Crystal & System & Theory & Mean bond length from Hg to the ligand's ring N [Å] & Mean bond length from Hg to water [Å] & Number of hydrogen bonds donated to the outer waters & Number of hydrogen bonds accepted from the outer waters \\
\hline
Hg(C$_2$H$_3$N$_3$)(H$_2$O)$_5$²⁺ (aq) & octahedral, singlet, ligand bound by 1 ring N, protonated at ring N; ligand, in any protonation state: 1,2,4-triazole & B3LYP-D4/C-PCM with 12 explicit outer waters & 2.184 & 2.521 & 10 & 5 \\